Computed values

Within PBEsol ΔSCF on r2SCAN geometries, an Al atom (bonded to 6 O at 1.85 to 2.18 Å; 3.8 Å into the amorphous Al2O3 from the electrode's outer plane) in a stack of TaN(001)–amorphous Al$_2$O$_3$–TaN(001) junction (remark: atoms' shifts narrowly missed their lab check; one small model of the interface; the stack has a lower, rebuilt form; the shift's zero is unsure by a few tenths of an eV; the frozen core made Al's shifts 12% off in test molecules) is found to have an E$_B$ − ⟨E$_B$⟩ for Al 2p (average taken in amorphous Al$_2$O$_3$, 3–5.5 Å from the metal) of -0.16 eV, an initial-state part of the Al 2p XPS chemical shift, measured from the mean peak position 3–5.5 Å away from the metal in the amorphous Al$_2$O$_3$ of -0.22 eV and a core-hole screening contribution to the Al 2p shift with respect to the average line in the amorphous Al$_2$O$_3$ between 3 and 5.5 Å from the metal of 0.06 eV.
The Al$_{Zr}$-Al$_{Zr}$ associate in monoclinic zirconia (space group P2$_1$/c, monoclinic) (charge -2, atom: Al with 6 O at 1.87 to 2.26 Å, part of the defect) was studied in r2SCAN ΔSCF (remark: such values missed their lab check, which had only other elements), where its Al 2p XPS chemical shift vs. Al on the Zr site (q = -1) equals -0.40 eV, its initial-state term of ΔE$_B$(Al 2p) (reference: Al on the Zr site, defect charge -1) equals -0.43 eV and its final-state component of the Al 2p CLS (vs. Al_Zr with q = -1) equals 0.03 eV.
Within HSE06 ΔSCF, an Al atom (bonded to 4 N at 1.79 to 1.90 Å; 1.8 Å from the defect's centre; 1.5 Å into the Al0.25Ga0.75N from the interface at the N face (000-1) of Al0.25Ga0.75N) at an N dangling bond (backed by two Ga and one Al) (charge -1; 1.0 Å into the Al0.25Ga0.75N from the interface at the N face (000-1) of Al0.25Ga0.75N) in a stack of SiO2 on the polar faces of Al0.25Ga0.75N (remark: atoms' shifts narrowly missed their lab check; one small model of the interface; the frozen core made Al's shifts 12% off in test molecules) is found to have an Al 2p core-level shift relative to the same atom in the defect-free structure of -1.19 eV.
The Al$_{Ge}$-F$_{O}$ associate in rutile germanium dioxide (space group P4$_2$/mnm, tetragonal) (charge 0, atom: Al with 5 O at 1.82 to 1.90 Å and 1 F at 1.94 Å, part of the defect) was studied in PBEsol ΔSCF on r2SCAN geometries (remark: such values missed their lab check, which had only other elements), where its Al 2p XPS chemical shift vs. Al on the Ge site (q = -1) equals 0.71 eV.
An Al atom (bonded to 4 O at 1.74 to 1.83 Å; 2.9 Å from the defect's centre; 1.7 Å into the amorphous Al2O3 from the interface) at an O vacancy (charge +2; 0.9 Å into the amorphous Al2O3 from the interface) in a stack of ZrO$_2$ on Al$_2$O$_3$ (both amorphous) was studied in PBEsol ΔSCF on HSE06 geometries (remark: atoms' shifts narrowly missed their lab check; one small model of the interface; includes a wider rearrangement of the stack; atoms move off their sites; the frozen core made Al's shifts 12% off in test molecules), where its Al 2p core-level shift relative to the same atom in the defect-free structure equals 0.46 eV, its contribution of initial-state effects to the aluminum 2p XPS shift compared with the same atom without the defect equals 0.40 eV and its contribution of final-state screening to the aluminum 2p XPS shift compared with the same atom without the defect equals 0.06 eV.
Within r2SCAN ΔSCF on HSE06 geometries, an Al atom (bonded to 4 O at 1.79 to 1.91 Å and 1 Cl at 2.32 Å; bonded to the added Cl; 2.1 Å into the amorphous Al2O3 from the interface) at an As dangling bond (backed by two Ga) with added Cl (charge 0; 0.5 Å into the GaAs from the interface) in a stack of Al2O3 on As-terminated GaAs(001) (remark: atoms' shifts narrowly missed their lab check; one small model of the interface; the passivant doesn't stay bonded at the defect; the defect has rebonded away from its first site; the frozen core made Al's shifts 12% off in test molecules) is found to have an Al 2p core-level shift relative to the same atom in the defect-free structure of -0.24 eV.
An Al atom (bonded to 3 N at 1.87 to 1.93 Å; 1.9 Å from the defect's centre; 3.5 Å into the Al0.25Ga0.75N from the interface at the Ga face (0001) of Al0.25Ga0.75N) at an N vacancy (charge 0; spin moment 1 μB; 4.0 Å into the Al0.25Ga0.75N from the interface at the Ga face (0001) of Al0.25Ga0.75N) in a stack of Al2O3 on Al0.25Ga0.75N(0001) was studied in PBEsol ΔSCF on HSE06 geometries (remark: atoms' shifts narrowly missed their lab check; one small model of the interface; the glass has partly ordered; the mean of any spin-split line; includes a move of the unpaired electrons, which photoemission may not show; the frozen core made Al's shifts 12% off in test molecules), where its Al 2p CLS vs. the mean BE in the defect-free Al$_{0.25}$Ga$_{0.75}$N interior equals 0.14 eV.
The Zn$_{Al}$-Cu$_{i}$ associate in sapphire (alumina) (charge 0, atom: Al with 6 O at 1.78 to 2.17 Å and 1 Cu at 2.17 Å, 2.2 Å from the defect) was studied in HSE06 ΔSCF on r2SCAN geometries (remark: such values missed their lab check, which had only other elements), where its Al 2p core-level shift relative to the perfect crystal equals -0.20 eV.
Within PBEsol ΔSCF on HSE06+D3(BJ) geometries, an Al atom (bonded to 4 O at 1.87 to 1.94 Å and 1 Sn at 2.66 Å; 1.3 Å from the defect's centre; 0.6 Å into the amorphous Al2O3 from the interface) at a regular Sn-Al bond with added H (charge +1; 0.3 Å into the SnO from the interface) in a stack of SnO(001) with an amorphous Al$_2$O$_3$ overlayer (remark: atoms' shifts narrowly missed their lab check; one small model of the interface; the passivant doesn't stay bonded at the defect; the named bond stays whole, and another breaks; the frozen core made Al's shifts 12% off in test molecules) is found to have an Al 2p core-level shift relative to the same atom in the defect-free structure of 0.45 eV, a contribution of initial-state effects to the aluminum 2p XPS shift compared with the same atom without the defect of 0.52 eV and a contribution of final-state screening to the aluminum 2p XPS shift compared with the same atom without the defect of -0.07 eV.
Within HSE06 ΔSCF on r2SCAN geometries, the Al$_{Si}$-Ti$_{Si}$ associate in 4H-silicon carbide (space group P6$_3$mc, hexagonal) (4H polytype, charge -1, on the Si site with 4 C at 1.89 to 1.90 Å and the Si site with 4 C at 1.88 to 1.89 Å, atom: Al with 4 C at 1.97 to 1.98 Å, part of the defect) (remark: such values missed their lab check, which had only other elements) is found to have an Al 2p XPS chemical shift vs. Al on the Si site (q = -1) of 0.09 eV.
Within PBEsol ΔSCF on r2SCAN geometries, the Al$_{Sc}$-F$_{O}$ associate in cubic scandium oxide (space group Ia$\bar{3}$, cubic) (charge -1, on the Sc site with 6 O at 2.12 Å, atom: Al with 5 O at 1.87 to 1.97 Å and 1 F at 1.94 Å, part of the defect) (remark: such values missed their lab check, which had only other elements) is found to have an Al 2p XPS chemical shift vs. Al on the Sc site (q = 0) of -0.12 eV.